Calculated properties

Calculations on Sc(MeCp) adsorbed on Sc/Si-terminated ScSi(010) (axes c < a < b) with rev-vdW-DF2 yield a shortest Sc–Si bond length between adsorbate and surface of 2.60 Å, a shortest bond from adsorbate Sc to surface Sc of 3.32 Å, a shortest C–Sc bond length between adsorbate and surface of 2.68 Å, a shortest H–Sc bond length between adsorbate and surface of 2.26 Å, a largest Sc-C bond length inside the adsorbate of 2.48 Å and a r_max(C–C), adsorbate-internal bonds of 1.50 Å.